Computed values

SnHgS2 (Pm) by rVV10 -> softest optical mode frequency at q = 0 (negative if unstable) 35.14 cm^-1
BAs (#194), under biaxial strain of -1% in the (0001) plane by DFT (LDA) -> softest optical mode frequency at q = 0 (negative if unstable) 22.68 cm^-1
rocksalt CsF (#225), under biaxial strain of +2% in the (001) plane by DFT-PBE -> softest optical mode frequency at q = 0 (negative if unstable) 80.48 cm^-1
TaSnC₂ (#115) by DFT-PBEsol -> softest optical mode frequency at q = 0 (negative if unstable) 107.4 cm^-1